Simulation summary

Calculations on tetragonal Ag1 K1 O1 (I4/mmm) with PBEsol yield a calculated lowest direct bandgap of 1.677 eV. Calculations on rhombohedral Ni1 Pt1 Sn2 Ti2 (R3m) with PBE yield a formation enthalpy of -0.7 eV per atom.